CrZr$_{10}$Sb$_4$As (space group C2) by PBEsol -> mean density of states in a window of roughly ±0.4 eV centred on E$_F$ 0.846 states/eV per atom
W$_2$CaB$_6$ (space group Immm), C substituting for B (C$_{\mathrm{B}}$) (8-fold site), site fraction 1/18 by HISS -> mean density of states in a window of roughly ±0.4 eV centred on E$_F$ 0.169 states/eV per atom
AlIn$_5$As$_2$Sb$_4$ (space group Pmm2), neutral vacancy on the In sublattice (V$_{\mathrm{In}}$) (site 5 of 5), periodic cell with 24 atoms by PBEsol -> mean density of states in a window of roughly ±0.4 eV centred on E$_F$ 0.405 states/eV per atom
Sn$_3$Ni$_{10}$ (space group P6$_3$/m), In substituting for Sn (In$_{\mathrm{Sn}}$), site fraction 1/6 by PBEsol -> mean density of states in a window of roughly ±0.4 eV centred on E$_F$ 1.207 states/eV per atom
GaZn$_5$Ca$_6$ (space group C2/m), Mg substituting for Zn (Mg$_{\mathrm{Zn}}$) (site 2 of 3), site fraction 1/15 by r2SCAN -> mean density of states in a window of roughly ±0.4 eV centred on E$_F$ 0.574 states/eV per atom
Mo$_3$TiS$_7$Se (space group Pm), neutral vacancy on the S sublattice (V$_{\mathrm{S}}$) (site 4 of 7), periodic cell with 24 atoms by HSE06+D3(BJ) -> mean density of states in a window of roughly ±0.4 eV centred on E$_F$ 0.090 states/eV per atom
In$_3$ZnSc$_{12}$ (space group P4/mmm), Mg substituting for In (Mg$_{\mathrm{In}}$) (site 2 of 2), site fraction 1/6 by r2SCAN+rVV10 -> mean density of states in a window of roughly ±0.4 eV centred on E$_F$ 1.359 states/eV per atom
W$_4$VTiN$_6$ (space group Pm), S substituting for N (S$_{\mathrm{N}}$) (site 4 of 6), site fraction 1/12 by vdW-DF3-opt1 -> mean density of states in a window of roughly ±0.4 eV centred on E$_F$ 0.461 states/eV per atom
Ga$_2$InZnSr (space group C2) by r2SCAN -> mean density of states in a window of roughly ±0.4 eV centred on E$_F$ 0.282 states/eV per atom
AuNb$_4$SiC$_2$ (space group P-6m2) by HSE06 -> mean density of states in a window of roughly ±0.4 eV centred on E$_F$ 0.366 states/eV per atom
Hf3Zr2Se6Te4 (space group P3m1), V substituting for Zr (site 1 of 2), 1 in 6 by r2SCAN -> mean density of states in a window of roughly ±0.4 eV centred on E$_F$ 0.207 states/eV per atom, spin polarization P close to the Fermi level 27.63 %, net magnetic moment of the simulation cell (spin only) 1.709 Bohr magnetons, maximum spin magnetic moment on a single atom 1.916 Bohr magnetons
Al$_4$Ir$_7$RuTi$_4$ (space group I4$_1$/amd), long dopant–dopant distance by PBEsol -> mean density of states in a window of roughly ±0.4 eV centred on E$_F$ 0.303 states/eV per atom, defect–defect interaction energy (negative if attractive) 0.008 eV
Zr$_2$B (space group R-3m) by AM05 -> mean density of states in a window of roughly ±0.4 eV centred on E$_F$ 0.694 states/eV per atom
FeTa$_4$P (space group P4/mcc) by HSEsol -> mean density of states in a window of roughly ±0.4 eV centred on E$_F$ 0.530 states/eV per atom
InCuPt$_6$ (space group P4/mmm), neutral Pt antisite on the In site (Pt$_{\mathrm{In}}$), periodic cell with 32 atoms by LDA (remark: doubtful: the average over energy may be far from the value at the Fermi level itself, and can even change the other way) -> mean density of states in a window of roughly ±0.4 eV centred on E$_F$ 0.902 states/eV per atom
Zn$_2$Au$_5$Mn (space group Pbam) by r2SCAN+rVV10 -> mean density of states in a window of roughly ±0.4 eV centred on E$_F$ 0.328 states/eV per atom, spin polarization P close to the Fermi level -14.11 %, maximum spin magnetic moment on a single atom 4.242 Bohr magnetons
WNbS$_3$Se (space group Pm), neutral vacancy on the Se sublattice (V$_{\mathrm{Se}}$), periodic cell with 36 atoms by r2SCAN+D3(BJ) -> mean density of states in a window of roughly ±0.4 eV centred on E$_F$ 0.338 states/eV per atom
A15 Ta3Au (space group Pm-3n) by vdW-DF3-opt2 -> mean density of states in a window of roughly ±0.4 eV centred on E$_F$ 1.122 states/eV per atom
Al$_4$Rh$_3$Ru (space group Pmmm), neutral Ru antisite on the Rh site (Ru$_{\mathrm{Rh}}$) (site 1 of 2), periodic cell with 32 atoms by LDA -> mean density of states in a window of roughly ±0.4 eV centred on E$_F$ 0.258 states/eV per atom
PtCo$_5$Fe$_6$ (space group P-3m1), Ni substituting for Fe (Ni$_{\mathrm{Fe}}$) (next to 8 Co and 6 Fe), site fraction 1/18 by PBEsol -> mean density of states in a window of roughly ±0.4 eV centred on E$_F$ 0.904 states/eV per atom, spin polarization P close to the Fermi level -64.29 %, net magnetic moment of the simulation cell (spin only) 75.47 Bohr magnetons, maximum spin magnetic moment on a single atom 2.806 Bohr magnetons
InIr$_4$Ti$_3$ (space group P4/mmm), neutral vacancy on the Ti sublattice (V$_{\mathrm{Ti}}$) (site 2 of 3), periodic cell with 32 atoms by r2SCAN -> mean density of states in a window of roughly ±0.4 eV centred on E$_F$ 0.469 states/eV per atom
Hf3MnIr2 (space group P4/mmm), neutral B interstitial, 24-atom cell by TM -> mean density of states in a window of roughly ±0.4 eV centred on E$_F$ 0.506 states/eV per atom
Pd$_6$Ca$_2$Ge$_3$ (space group P31m) by HSE03 -> mean density of states in a window of roughly ±0.4 eV centred on E$_F$ 0.387 states/eV per atom
Mo$_2$Ta$_2$CN (space group P-3m1), B substituting for C (B$_{\mathrm{C}}$), site fraction 1/4 by r2SCAN -> mean density of states in a window of roughly ±0.4 eV centred on E$_F$ 0.524 states/eV per atom
NiLiH$_3$ (space group Pm-3m), neutral vacancy on the Ni sublattice (V$_{\mathrm{Ni}}$), periodic cell with 40 atoms by r2SCAN -> mean density of states in a window of roughly ±0.4 eV centred on E$_F$ 0.133 states/eV per atom
AuPdSc$_2$ (space group P4/mmm), neutral vacancy on the Pd sublattice (V$_{\mathrm{Pd}}$), periodic cell with 32 atoms by PBEsol -> mean density of states in a window of roughly ±0.4 eV centred on E$_F$ 0.827 states/eV per atom
In$_4$TaTi$_5$ (space group P4/mmm) by optPBE-vdW -> mean density of states in a window of roughly ±0.4 eV centred on E$_F$ 1.024 states/eV per atom
ordered Hf$_2$Se$_{0.5}$S$_{0.5}$ (space group P-6m2), neutral vacancy on the S sublattice (V$_{\mathrm{S}}$), periodic cell with 24 atoms by r2SCAN -> mean density of states in a window of roughly ±0.4 eV centred on E$_F$ 0.482 states/eV per atom
MoNbS$_3$Se (space group Cm), Bi substituting for Se (Bi$_{\mathrm{Se}}$) (next to 3 Mo), site fraction 1/6 by OFR2 -> mean density of states in a window of roughly ±0.4 eV centred on E$_F$ 0.445 states/eV per atom, spin polarization P close to the Fermi level 0.00 %, maximum spin magnetic moment on a single atom 0.036 Bohr magnetons
Al$_3$PtY$_3$Ge$_2$ (space group P-62m), neutral Al antisite on the Ge site (Al$_{\mathrm{Ge}}$), periodic cell with 27 atoms by r2SCAN+rVV10 -> mean density of states in a window of roughly ±0.4 eV centred on E$_F$ 0.353 states/eV per atom
ScY$_4$Se$_7$ (space group Cm), neutral Sc antisite on the Y site (Sc$_{\mathrm{Y}}$) (site 2 of 4), periodic cell with 36 atoms by LDA -> mean density of states in a window of roughly ±0.4 eV centred on E$_F$ 0.255 states/eV per atom
ZnCo$_3$ (space group P-6m2), neutral vacancy on the Co sublattice (V$_{\mathrm{Co}}$) (next to 9 Co and 3 Zn), periodic cell with 36 atoms by r2SCAN -> mean density of states in a window of roughly ±0.4 eV centred on E$_F$ 0.735 states/eV per atom, spin polarization P close to the Fermi level -61.63 %, net magnetic moment of the simulation cell (spin only) 45.94 Bohr magnetons, maximum spin magnetic moment on a single atom 1.964 Bohr magnetons